DFT results

Ag2 Br6 U1 (#148) by r2SCAN+U shifted to the HSE06 gap -> refractive index at long wavelengths 1.99, electronic permittivity 3.94, refractive index at 589 nm 2.06, birefringence at long wavelengths 0.044, birefringence at 589 nm 0.056, Abbe number 14